Simulation summary

* clean InP(110) slab, surface P atom (bonded to 3 In, and to Cl of the adsorbate; 0.4 Å below the adsorbate-free surface's top heavy atom) beside reacted Cl2 (split into Cl (on In) and Cl (on P)), adsorption density 0.68 nm⁻²: r²SCAN+rVV10 (remark: other products may be lower) minimum bond distance r_min(P–In) 2.56 Å, longest P–In bond 2.66 Å, interatomic distance of the P-Cl bond (substrate to adsorbate) 2.08 Å